{"compound": "ordered Ta₀.₅Nb₀.₅Cr₂", "space_group": "#119", "method": "PET-OMat-S (machine-learned potential)", "largest normal-mode wavenumber at the simulation cell's Brillouin-zone center [cm⁻¹]": 397.6, "energy relative to the composition-weighted average of TaCr₂ and NbCr₂ in their Fd3̄m forms [meV atom⁻¹]": -1.238}
{"compound": "Ga₂Al₂SrS₇", "space_group": "#2", "method": "r2SCAN", "largest normal-mode wavenumber at the simulation cell's Brillouin-zone center [cm⁻¹]": 510.0, "energy relative to the composition-weighted average of SrGa₄S₇ and SrAl₄S₇ in their C2/c forms [meV atom⁻¹]": 1.996}